DFT results

Within GGA-PBEsol, HfAlC2 in P4/mmm (uniaxially strained by -1.2% along [001]) is found to have a softest optical mode frequency at q = 0 (negative if unstable) of 174.5 cm-1.
TiZr2S3Se3 in P3m1 was studied in HSE06+D3(BJ), where its softest optical mode frequency at q = 0 (negative if unstable) equals 31.91 cm-1.
MgIr2Ga in P4/mmm (biaxially strained by +1.5% in the (100) plane) was studied in GGA-PBEsol, where its softest optical mode frequency at q = 0 (negative if unstable) equals 81.35 cm-1.
Within SevenNet-0 (machine-learned potential), LiTcF6 in Fm-3m is found to have a softest optical mode frequency at q = 0 (negative if unstable) of -59.87 cm-1.
Y2MnFe3Al4C2 in Fmmm was studied in r²SCAN, where its softest optical mode frequency at q = 0 (negative if unstable) equals 38.64 cm-1.
Ni2CuAl in P4/mmm was studied in MACE-MPA-0 (machine-learned potential), where its softest optical mode frequency at q = 0 (negative if unstable) equals 153.7 cm-1.
La3Tl2Ga in P-3m1 was studied in GGA-PBEsol, where its softest optical mode frequency at q = 0 (negative if unstable) equals 45.91 cm-1.
Within MACE-MPA-0 (machine-learned potential), V3Mo in Cmcm is found to have a softest optical mode frequency at q = 0 (negative if unstable) of 176.6 cm-1.